Calculated properties

[r2SCAN+D3(BJ)-ATM] IrO2 (P42/mnm), +2.25% shear strain between [100] and [001]: density of states within about 0.2 eV of the Fermi energy = 0.477 states/eV per atom, elastic strain energy = 1.946 meV per atom, shear stress = 2.619 GPa
[r2SCAN meta-GGA] Ta2NbC2Si (I4mm, #107): density of states within about 0.2 eV of the Fermi energy = 0.221 states/eV per atom
[r2SCAN+SOC] HfZrNb2Ge2 (I4mm): density of states within about 0.2 eV of the Fermi energy = 0.478 states/eV per atom
[r2SCAN meta-GGA] Ga3NPSb (P3m1), at 8 GPa (remark: doubtful): density of states within about 0.2 eV of the Fermi energy = 0.178 states/eV per atom
[DFT (PBEsol)] ScZrP2 (R-3m, #166): density of states within about 0.2 eV of the Fermi energy = 0.377 states/eV per atom, mean carrier speed at the Fermi energy = 6.337 10⁵ m/s, Voigt–Reuss–Hill shear modulus = 76.52 GPa, VRH Young's modulus = 190.5 GPa, C11 = 223.2 GPa, C12 = 61.65 GPa
[optB88-vdW] LaZn3 (P63/mmc): density of states within about 0.2 eV of the Fermi energy = 0.780 states/eV per atom
[HSE06 hybrid DFT] Au4ZnGe2 (P4/mmm, #123): density of states within about 0.2 eV of the Fermi energy = 0.236 states/eV per atom
[HSE06+D3(BJ)] ZnTlF6 (P-1), on the lattice of HgTlF6: density of states within about 0.2 eV of the Fermi energy = 0.415 states/eV per atom